First-principles data

SnGe8C in Cm, neutral Ge interstitial, 30-atom cell
functional: GGA-PBEsol
density of states within about 0.4 eV of the Fermi energy: 0.207 states/eV per atom

Nb₃TaW₄ in #47
functional: GGA-PBEsol
density of states within about 0.4 eV of the Fermi energy: 0.704 states/eV per atom
Hill shear modulus: 84.10 GPa
Hill-averaged Young's modulus: 227.2 GPa
VRH Poisson's ratio: 0.351

AsCa₂Rh₃ in #166, neutral B interstitial, 24-atom host supercell
functional: r2SCAN+D3(BJ)-ATM
density of states within about 0.4 eV of the Fermi energy: 0.446 states/eV per atom

HfZrS in Imm2
functional: r²SCAN
remark: doubtful: the average over energy may be far from the value at the Fermi level itself, and can even change the other way
density of states within about 0.4 eV of the Fermi energy: 0.453 states/eV per atom

Ca₂Ga₃Ir₄Zn in #115, neutral H interstitial, 40-atom host supercell
functional: GGA-PBEsol
density of states within about 0.4 eV of the Fermi energy: 0.391 states/eV per atom

L12 CrPt₃, substitutional Fe on the Pt site, 1/24 substitution
functional: r²SCAN
density of states within about 0.4 eV of the Fermi energy: 1.029 states/eV per atom
spin polarization ratio near the Fermi energy: 47.87 %
cell spin magnetic moment: 29.3 μB
maximum spin magnetic moment on a single atom: 3.563 μB

Ge₆TaV₂ in #21, substitutional Hf on the vanadium site, 1/8 substitution
functional: GGA-PBEsol
density of states within about 0.4 eV of the Fermi energy: 0.436 states/eV per atom

GeLa₂Ni₄Si₃ in #115, neutral antisite La on the Ni sublattice (site 2 of 3), 30-atom host supercell
functional: r²SCAN
density of states within about 0.4 eV of the Fermi energy: 0.500 states/eV per atom

Se₂Y₃ in #164
functional: GGA-PBEsol
density of states within about 0.4 eV of the Fermi energy: 0.720 states/eV per atom

YScCu in P31m, neutral Cu vacancy (3-fold site), 27-atom cell
functional: HSE
density of states within about 0.4 eV of the Fermi energy: 0.556 states/eV per atom

Cu₂O₃Sr in #65, substitutional Li on the Cu site, 1/12 substitution
functional: r²SCAN
density of states within about 0.4 eV of the Fermi energy: 0.288 states/eV per atom

HfN₄TaZr₂ in #156, neutral Zr vacancy defect (site 2 of 2), 32-atom host supercell
functional: HSE
density of states within about 0.4 eV of the Fermi energy: 0.271 states/eV per atom